Simulation summary

Formula	Symmetry	Case	Method	Result
SrCoO₆Br	P312	-0.5% uniaxial strain along [0001]	DFT-r2SCAN	mean transverse strain 0.078 %
SrO2	Immm	-	DD-r2SCANH	calculated band gap 6.19 eV